Computed values

When a surface N atom (bonded to H and 2 Si; 0.3 Å below the adsorbate-free surface's top heavy atom) beside reacted iPrOH (split into C3H7O (on Si) and H (on N)) on bare β-Si3N4(0001) (coverage 0.67 per nm²) is calculated with HSE06 ΔSCF on r2SCAN+rVV10 geometries (remark: its lab check passed, but had no case like this; the surface is metastable, as it has a lower form; other products may be lower), the E_B(N 1s) (adsorbate-free surface E_vac = 0, calibrated to one experimental line) is 403.41 eV and the N 1s relative binding energy (substrate line set to zero) is 0.75 eV. When an N atom (bonded to 3 F, and to Hf of the surface) of intact adsorbed NF3 on bare monoclinic HfO2(-111) (coverage 0.76 per nm²) is calculated with HSE06 ΔSCF on r2SCAN+rVV10 geometries (remark: its lab check passed, but had no case like this; at best metastable, as a reacted form is lower; less sure, as electrons probably drifted into a level that the hole pulls down), the E_B(N 1s) (adsorbate-free surface E_vac = 0, calibrated to one experimental line) is 413.48 eV. We ran PBEsol ΔSCF on r2SCAN+rVV10 geometries on an N atom (bonded to 2 C and Mo, and to Ru of the surface; one of 2 alike) of intact adsorbed Mo(NtBu)2(NMe2)2 on Ru(0001) with one hcp-bound O atom per four top-layer Ru atoms (2×2 periodicity) (θ = 0.57 nm⁻²) (remark: its lab check passed, but had no case like this) and found that its N 1s binding energy (referenced to the Fermi level, calibrated to one measured line) is 398.22 eV.